| Crystal | Case | Functional | Remark | Log10 of the uptake rate on bare SiGe over that on SiO2 (400 °C) | Log10 of the uptake rate on bare SiGe over that on SiO2 (500 °C) | Log10 of the uptake rate on bare SiGe over that on SiO2 (600 °C) |
|---|---|---|---|---|---|---|
| bare Si0.5Ge0.5(100), with buckled dimers (p(2×2)) versus amorphous SiO2 with 4.1 OH per nm² | initial uptake of SiHCl3 with no inhibitor, p_precursor = 10 Pa | transition-state theory on HSE06-D3(BJ)//r2SCAN+rVV10 (no better than guessing on published processes) | r2SCAN+rVV10 missed its lab check on sticking probabilities; first steps on ideal surfaces, not a film's selectivity; one patch of a glass that a learned potential made; the slab has a lower form; this approach missed its lab check on selectivity | 4.6 | 4.2 | 3.4 |